DFT results

rev-vdW-DF2 run on ilmenite NaNbO₃ finished: density ρ = 4.21 g cm⁻³, energy relative to competing phases = -46 meV/atom; vs observed: NaNbO3 (orthorhombic, Pbcm): density 4.55 g/cm³
r2SCAN+rVV10 run on monoclinic Ba₆BiP₃ (P2₁/m, no. 11), (10-2) surface plane (remark: perhaps lowered by a distortion) finished: surface energy = 0.6 J m⁻²
r²SCAN run on orthorhombic Hf₃NiO (Cmcm, no. 63) finished: density ρ = 13.14 g cm⁻³, energy relative to competing phases = -4 meV/atom, cohesive energy per atom = 6.68 eV per atom, total density of states (TDOS) at E_F = 0.62 per eV per atom
r2SCAN+rVV10 run on La2SnO (P4/nmm) finished: calculated bandgap = 0.0 eV
r2SCAN+U run on CuFe2V3O12 (P-1) finished: density ρ = 3.70 g cm⁻³, energy relative to competing phases = 66 meV/atom
r²SCAN run on monoclinic Ba₂O₁₀W₃ (C2/m, no. 12), (100) surface plane finished: surface energy = 0.6 J m⁻²
HSE06 run on orthorhombic CuHo₂KSe₄ (Cmcm, no. 63) (remark: 4f levels left out) finished: calculated smallest direct band-gap energy E_g,dir = 1.94 eV
phonons alone in r2SCAN, at 300 K run on hexagonal Co₃Nb₂Si (P6₃/mmc, no. 194) finished: electron λ_mfp (300 K, r2SCAN, any SOC correction applied) = 1.2 nm, intrinsic (phonon-limited) resistivity ρ_e-ph at T = 300 K (r²SCAN plus SOC correction, if any) = 122.46 uOhm cm